First-principles data

According to PET-OMAD-S (machine-learned potential), the AlCu (11-20) surface [R-3m] (5.5 Å film) has a surface energy of 1.4 J/m².
At the DFT (r2SCAN) level, the HfZrN2 (001) surface [I41/amd] (4.6 Å film) (remark: doubtful: it includes the strain energy of another functional's geometry) shows a surface energy of 1.7 J/m².
According to EAM (force field), the Cu4Al3 (100) surface [C2/m] (4.2 Å film) has a surface energy of 1.4 J/m².
According to PET-OMAD-S (machine-learned potential), the Ta2W2Mo3 (110) surface [C2/m] (4.4 Å film) has a surface energy of 3.2 J/m².
According to PET-OMAD-S (machine-learned potential), the MgAu2TiGe2 (11-20) surface [R3m] (6.4 Å film) has a surface energy of 1.2 J/m².
According to DFT (PBE), the CdHgS2 (100) surface [Pmn21] (12.7 Å film) has a surface energy of 0.2 J/m².
At the PW91 level, the B1 silver chloride (001) surface (8.2 Å film) (remark: doubtful: it includes the strain energy of another functional's geometry) shows a surface energy of 0.1 J/m².
According to rSCAN, the (0001) surface of hcp Mg [P63/mmc] (10.3 Å film) (remark: doubtful: it includes the strain energy of another functional's geometry) has a surface energy of 0.5 J/m². Experiment gives Mg (P63/mmc) a mean surface energy of 0.79 J/m².